Computed values

formula & space group & functional & minimum optical phonon frequency ω_min at the Γ point (imaginary modes negative) [1/cm] \\
\hline
Fe₄ScSrGe₄ & C2/m & MACE-MPA-0 (machine-learned potential) & 39.07 \\
LiRbCs₄O₂Se & P4/mmm & SevenNet-l3i5 (machine-learned potential) & 12.17 \\
Mo2WN & P63/mmc & GGA-PBEsol & -32.03 \\
Rh₂Al₂WNb & Imm2 & GGA-PBEsol & 25.97 \\